DFT results

When the reactant complex of the gas-phase abstraction MoH2Cp2 + F → MoHCp2 + HF (doublet) is calculated with ωB97X-D3(BJ), the ΔS with respect to the free reactants at 298 K and 1 bar is -102.8 J/(mol K), the d(Mo–F) of the additional bond between the reactants is 1.99 Å, the Mo-F Mayer bond order (extra bond between the reactants) is 0.73, the net Hirshfeld charge on the first reactant moiety is 0.36 e and the net spin population (α − β) on the first reactant moiety is 0.99.

We ran r2SCAN+rVV10 on the reaction NH3(g) + CH3* → NH2* + CH4(g) (exchange with a surface group; the molecule's H atom bonds to the surface group's C atom, and the rest of the molecule stays on the surface) at a surface B atom next to N on otherwise clean (10-10)-oriented GaN surface (a neighbouring N bears H, 1.32 nm² cell) and found that its zero-point vibrational contribution to the activation energy out of the adsorbed precursor state is -0.18 eV, its zero-point vibrational contribution to the energy of the activated complex, relative to the separated reactants is -0.06 eV, its ZPE contribution to the adsorption energy of the precursor state before reaction is 0.13 eV and its zero-point energy correction to the reaction energy from the separated reactants to the separated products is -0.04 eV.

When S on Si's site next to interstitial H in diamond cubic Si [Fd-3m] (charge 0, spin 1/2, about C3v symmetry, nucleus: S with 3 Si at 2.33 to 2.34 Å, part of the defect, 2.33 Å from the atom with the most spin) is calculated with r2SCAN on HSE06 geometries (remark: the cell is far too small for this state; the isotropic part lacks core polarization), the isotropic ³³S hyperfine constant is 160 MHz and the b(³³S) [A∥ = a + 2b] is 2.99 MHz.

We ran LAK on r2SCAN geometries on an O atom (bonded to 3 Ga; 3.84 Å from the defect) at an O vacancy (charge +2; the missing O was bonded to 3 Ga; nearest metals Ga at 2.0 Å, Ga at 2.1 Å, Ga at 2.7 Å, Ga at 2.9 Å and Ga at 3.3 Å) in amorphous Ga-Zn oxide (Ga:Zn = 5:1) (remark: such values missed their lab check; a learned potential made the glass; includes a lasting rearrangement of the glass) and found that its ¹⁷O NMR quadrupolar coupling parameter C_Q is 4.81 MHz.

When the aqueous-phase reaction of Ga(OH)2(NHGaCl2(H2O))(H2O) with HF to give Ga(OH)2(NH2)(H2O) and GaFCl2(H2O) (undissociated molecules at 1 mol/L in pure water, no explicit solvent) is calculated with ωB97M-V/SMD//B3LYP-D4 (remark: checked against only a few measurements; the continuum hydrates HF too weakly), the G(products) − G(reactants) at 25 °C is -36.0 kJ mol⁻¹ and the Δ_rE (electronic) is -17.2 kJ mol⁻¹.

When the reaction Si-O + H2 → Si-H + H-O of one molecule with one Si-O bond in amorphous MgSiO3 (at one 1.62 Å bond picked for a low product, with the attacked Si bonded to 4 O, and the leaving O to 1 Si and 2 Mg at angles of 91° and 170° to the bond, with the molecule beside it, before it reacts) is calculated with r2SCAN+rVV10 (remark: a learned potential made the glass; other bonds change too), the atoms-in-molecules (AIM) charge on the Si undergoing attack is 3.22 e, the QTAIM charge of the leaving O atom is -1.63 e, the AIM charge on the attacking hydrogen atom from the reactant molecule is 0.02 e and the q_Bader(transferred H) is -0.03 e.

We ran RPBE on r2SCAN geometries on an extra Au atom in amorphous Pd80Si20 (relaxed from the largest voids, mean over sites) (remark: not checked against measurements; a learned potential made the glass; other atoms move most in some hops) and found that its solution energy at the transition state of the lowest-barrier hop (bulk Au reference) is 1.41 eV.

When the gas-phase reaction Ga(C2H5)2I + HI → Ga(C2H5)I2 + C2H6 is calculated with ωB97M-V//ωB97X-D3(BJ), the ΔH_r(T = 298 K) is -138.1 kJ mol⁻¹, the Gibbs free energy change for the reaction at 100 °C and 1 bar is -142.0 kJ mol⁻¹, the Gibbs free energy change for the reaction at 200 °C and 1 bar is -142.9 kJ mol⁻¹, the Gibbs free energy change for the reaction at 300 °C and 1 bar is -143.6 kJ mol⁻¹ and the Gibbs free energy change for the reaction at 400 °C and 1 bar is -144.1 kJ mol⁻¹.

When the gas-phase protolysis Ni(EtCp)2 + HCOOH → Ni(EtCp)(HCOO) + EtCpH (EtCpH: 1-ethylcyclopentadiene) is calculated with PW6B95-D3(BJ)//ωB97X-D3(BJ) (remark: the same calculation in ωB97M-V missed its lab check on transition metals' reaction enthalpies), the ΔH_r(T = 298 K) is 33.5 kJ mol⁻¹.

When interface diffusion of S along the Ir(111)‖3C-SiC(111) coincidence interface (Si-terminated 3C-SiC) (matched at 4:3 surface cells, rotated by 30°, SiC strained by 1.9% and 1.9%) is calculated with RPBE (remark: the same calculation in r2SCAN missed its lab check; an idealized interface), the E(substitutional S) − E(most stable S state there) is 0.00 eV, the substitutional sulfur–iridium vacancy pair energy relative to the most stable sulfur state there is 0.42 eV and the energy difference between the S interstitial or interstitialcy and the most stable state of S there is 1.46 eV.

We ran PBEsol ΔSCF on r2SCAN+rVV10 geometries on a surface Ta atom (bonded to H and 10 Ta, and to C of the adsorbate; 0.2 Å above the adsorbate-free surface's top heavy atom; one of 2 alike) beside reacted Ru(EtCp)2 (split into C14H17Ru (on Ta) and H (on Ta)) on clean Ta(110) (coverage 0.81 per nm²) (remark: its lab check passed, but had no case like this; other products may be lower) and found that its Ta 4f7/2 binding energy (referenced to the Fermi level, calibrated to one measured line) is 22.04 eV and its Ta 4f7/2 core-level shift with respect to the substrate line is 0.47 eV.

When a Zn atom (bonded to 4 O; 2.81 Å from the defect) at an O vacancy with one H 2.1 Å away (charge -1; as H on metal; the missing O was bonded to 1 Ga and 2 Zn; the metals nearest to the vacant site are Ga at 1.4 Å, Zn at 1.7 Å, Zn at 1.7 Å, Zn at 2.9 Å and Ga at 3.2 Å) in gallium zinc oxide (amorphous, 1 Ga per 5 Zn) is calculated with HSE06 on r2SCAN geometries (remark: such values missed their lab check; a learned potential made the glass; metals trap two of the electrons, and in HSE06 such forms are almost never as stable as charge +1), the zinc-67 quadrupolar coupling C_Q is 27.2 MHz.

When the reaction ScI3* → Sc vacancy + ScI3(g) at a top Sc atom (originally bonded to 6 F) on sixfold-coordinated site on ScF3(100) (1.62 nm² cell) is calculated with r2SCAN+rVV10 (remark: not checked against measurements; a state may be metastable; includes a rearrangement of the surface; the vacancy's form may be peculiar to r2SCAN+rVV10), the desorption energy of the volatile etch product is 4.21 eV.

When MoO2I2 adsorbed on Mo(110) with a precoverage of 7.1 CH3 nm⁻² (1.12 nm² cell) is calculated with rev-vdW-DF2, the shortest Mo-Mo bond length at the adsorbate/surface interface is 2.57 Å, the minimum adsorbate–surface I–Mo distance is 2.88 Å, the minimum adsorbate–surface O–Mo distance is 2.04 Å, the longest Mo-I bond length in the adsorbate is 2.89 Å and the longest Mo-O bond length in the adsorbate is 2.24 Å.

When Hf at the Si position in RuSi (ruthenium monosilicide) [Pm-3m, cubic] is calculated with PBEsol on r2SCAN geometries (remark: not checked against measurements), the defect formation energy of dissolved Hf, chemical potentials fixed by bulk Hf and bulk Si is 0.13 eV.

When one impact of a neutral 15 eV Ar atom on bare Ge(100), with buckled dimers (p(2×2)) (incident along the normal, aimed at a point 0.1 Å from the highest Ge atom, on a line that passes 0.10 Å from Ge at the top and 1.87 Å from Ge 1.6 Å below the top, slab at 0 K, depths below the host's highest atom, negative above it) is calculated with r2SCAN molecular dynamics (remark: the slab is thin for this impact; one trajectory, not a mean), the projectile depth after 1.3 fs is -3.89 Å, the projectile depth after 8.9 fs is -3.24 Å, the projectile depth after 16.7 fs is -2.59 Å, the projectile depth after 24.8 fs is -1.95 Å, the projectile depth after 33 fs is -1.48 Å and the projectile depth after 46.9 fs is -1.47 Å.